{"compound": "PdAg2Cu3Sn2", "space_group": "Pm", "method": "PET-OMat-S (machine-learned potential)", "heat of formation [eV atom⁻¹]": -0.07}
{"compound": "Re₃MoO₁₂", "space_group": "Im-3m", "method": "LDA", "heat of formation [eV atom⁻¹]": -2.03}
{"compound": "InHF₂", "space_group": "P4/mmm", "method": "r²SCAN", "remark": "doubtful: it includes the strain energy of another functional's geometry", "heat of formation [eV atom⁻¹]": -1.76}
{"compound": "TaVMoP3", "space_group": "P-6", "method": "PBEsol", "heat of formation [eV atom⁻¹]": -0.89}
{"compound": "Cs₂YAuCl₆", "space_group": "Fm-3m", "method": "PET-MAD-S 1.6 (machine-learned potential)", "heat of formation [eV atom⁻¹]": -2.03}
{"compound": "K₂SeOF₄", "space_group": "Cmcm", "method": "PBEsol", "heat of formation [eV atom⁻¹]": -2.16}
{"compound": "LaAlSe3", "space_group": "R-3c", "method": "PET-MAD-S 1.6 (machine-learned potential)", "heat of formation [eV atom⁻¹]": -1.57}
{"compound": "TiAgCoAl", "space_group": "Pmmm", "method": "LAK", "remark": "doubtful: it includes the strain energy of another functional's geometry", "heat of formation [eV atom⁻¹]": 0.14}
{"compound": "LiNbSe₃", "space_group": "C2/c", "method": "MS2", "remark": "doubtful: it includes the strain energy of another functional's geometry", "heat of formation [eV atom⁻¹]": -0.78}
{"compound": "In₂B₂P₃Sb", "space_group": "Amm2", "method": "PET-OMat-S (machine-learned potential)", "remark": "doubtful: it relaxed to a cell whose proportions differ from the given one's by over 8%", "heat of formation [eV atom⁻¹]": 0.15}
{"compound": "Li₂TaNbO₆", "space_group": "P4/m", "method": "PBE", "heat of formation [eV atom⁻¹]": -2.54}
{"compound": "InLiO", "space_group": "P4/mmm", "method": "PBEsol", "heat of formation [eV atom⁻¹]": -1.18}